[HISS] trivalent carbon defect bonded to three silicon atoms near the interface of SiO2 on the polar faces of 4H-SiC, 0.8 Å into the 4H-SiC from interface 2, the C face, (000-1), of 4H-SiC against SiO2, total charge -1, reaction: C-H → bare C + H in a nearby bond (remark: one path at one site in one model; the bonds that change differ from those named; the products have a lower arrangement; the same calculation in HSE06 missed its lab check): energy of the final state relative to the neutral passivated site alone and an electron at the conduction edge of 4H-SiC = 3.77 eV